Q: What does Stillinger-Weber (force field) give for Cd2STe (P3m1) ((0001) in-plane biaxial strain of +3%)?
A: The lowest optical phonon frequency at Γ (imaginary shown as negative) is 71.22 cm-1.

Task: estimate the DFT (PBEsol) result for Al2AsSb (P3m1).
Answer: lowest optical phonon frequency at Γ (imaginary shown as negative) 51.99 cm-1

Task: estimate the MACE-MPA-0+D3(BJ) (machine-learned potential) result for HfSSe (P2/m) ((100) in-plane biaxial strain of -3%).
Answer: lowest optical phonon frequency at Γ (imaginary shown as negative) 55.59 cm-1

Task: estimate the PET-MAD-S 1.6 (machine-learned potential) result for niobium monophosphide (I41md) ((100) biaxial strain, ε∥ = +1.5%, ε⊥ = 0).
Answer: lowest optical phonon frequency at Γ (imaginary shown as negative) 169.5 cm-1